Simulation summary

At the r2SCAN meta-GGA level, TiRu2Al3 (Pm, No. 6) shows a mean first-shell distance at the Ru site of 2.716 Å.